Crystal & Space group & Case & Functional & Remark & Result \\
\hline
AlSnSbTe & R3m & - & r2SCAN+rVV10 & - & bulk modulus B$_{0}$ 24 GPa \\
NiPt3Ge4Te4 & R3 & (21-31) surface, no spin & r2SCAN+rVV10 & - & E$_{surf}$ 1.13 J/m2 \\
dinickel boride (Ni$_{2}$B) & Fm$\bar{3}$m & spin-orbit: if heavy & r²SCAN & - & line resistivity at 8 nm linewidth and 300 K (square cross-section, r2SCAN with any spin-orbit coupling correction) 20.4 micro-ohm cm \\
Sc2InN & P63/mmc & - & r²SCAN & - & phonon-limited resistivity at room temperature along the most conductive direction (r2SCAN) 16.12 micro-ohm cm; ρ$_{max}$/ρ$_{min}$ over crystal directions in r2SCAN 4.93; ρ$_{ph}$(77 K) from Ziman's formula with r2SCAN 2.87 micro-ohm cm; r2SCAN relative temperature coefficient of the electron-phonon resistivity, d(ln ρ)/dT, at room temperature 0.395 % per K; Drude relaxation time at room temperature (r2SCAN) 11.9 fs; unscreened plasma frequency ω$_{p}$ from the r²SCAN functional 4.33 eV \\
Sr$_{4}$SnTe$_{5}$ & P$\bar{3}$m1 & - & r2SCAN+rVV10 & - & magnetic moment 0.00 μB per atom \\
Pb$_{3}$Cd$_{2}$O$_{8}$ & P6$_{3}$mc & temperature: 900, bands: hse06, carriers: electrons, doping: 19 & strained cells' levels (r2SCAN, without spin-orbit coupling) & - & conduction-band deformation potential 3.8 eV \\
cubic Hf3N4 & I-43d & (211) surface & r²SCAN & may be polar & E$_{surf}$ 2.21 J/m2 \\
PtTe$_{4}$ & P4/m & - & r2SCAN+rVV10 & - & atomic volume 28.1 Å³/atom \\
La$_{2}$IrO$_{6}$ & P2$_{1}$/c & - & r²SCAN & without scattering by spins & κ$_{lat}$ along the a axis at room temperature from the phonon Boltzmann equation in r2SCAN 2.79 W/m-K; b-axis lattice thermal conductivity at room temperature from the Boltzmann transport equation with r2SCAN 3.59 W/m-K; lattice thermal conductivity along the c axis at room temperature (BTE, r2SCAN) 2.86 W/m-K; isotopically pure average lattice thermal conductivity at room temperature (r2SCAN, BTE) 3.08 W/m-K; maximum directional lattice thermal conductivity at room temperature from the Boltzmann transport equation with r2SCAN 3.59 W/m-K \\
PtInGa(110) slab & F$\bar{4}$3m & - & r²SCAN & - & E$_{surf}$ 0.97 J/m2 \\
Nb2S3I4 & C2 & - & r2SCAN+D4 & - & bulk modulus B$_{0}$ 10 GPa \\
CaCl2 & Fm-3m & (331) surface & r²SCAN & - & E$_{surf}$ 0.25 J/m2 \\
B$_{22}$P$_{3}$S$_{4}$ & P$\bar{3}$m1 & - & r²SCAN & - & bulk modulus B$_{0}$ 74 GPa \\
V$_{7}$Fe$_{17}$Ga$_{8}$ & I4mm & - & r²SCAN & - & site magnetic moment (max.) 2.52 Bohr magnetons; saturation magnetization 0.06 T; magnitude of the spin polarisation of the Fermi-level density of states 6 % \\
As$_{2}$O$_{2}$S & P2$_{1}$/c & - & r2SCAN+rVV10 & - & ρ 3.86 g cm⁻³; energy relative to the most stable decomposition products 57 meV/atom; cohesion energy 3.85 eV/atom \\
GaAlN$_{2}$ & P3m1 & - & r²SCAN & - & maximum directional lattice thermal conductivity at room temperature from the Boltzmann transport equation with r2SCAN 213.18 W/m-K \\